crystal & symmetry & case & method & result \\
\hline
BaH2TeO2F4 & Pmn2_1 & (1 0 0) surface plane, 8.2 Å film & HSE06 & conduction band minimum below the vacuum level 1.59 eV \\
niobium tungsten titanium oxide Nb2WTiO8 & Cmmm & (1 0 0) surface plane, 6.8 Å film & HSE06 & work function 3.97 eV \\